formula; case; theory; remark; result
HBr on an otherwise clean Cu(100) surface; coverage 0.99 per nm², reacted: split into Br (on Cu) and H (on Cu), 1 Br-H bond opened; vdW-DF2; "the same calculation in r2SCAN+rVV10 missed its lab check; other products may be lower"; E_ads for reactive adsorption from the gas phase (negative if exothermic) -1.13 eV
gas-phase reaction Se(tBu)Cl → SeCl + tBu; -; ωB97M-V//PBE0-D3(BJ); -; "bond dissociation enthalpy at 298 K 246.0 kJ mol⁻¹; G(products) − G(reactants) at 298 K and 1 bar 193 kJ mol⁻¹; G(products) − G(reactants) at 500 K and 1 bar 156 kJ mol⁻¹; G(products) − G(reactants) at 700 K and 1 bar 120 kJ mol⁻¹"